InGaZnO4 in the amorphous phase, O atom (bonded to 1 In and 2 Ga; 3.41 Å from the defect) at an O vacancy holding one H (charge +1; as H on metal; the missing O was bonded to 1 In and 2 Zn; nearest metals Zn at 2.0 Å, In at 2.1 Å, Zn at 2.3 Å, Ga at 2.8 Å and Ga at 3.0 Å) by HSE06 on r2SCAN geometries (remark: such values missed their lab check; a learned potential made the glass) -> C_Q(¹⁷O) 5.73 MHz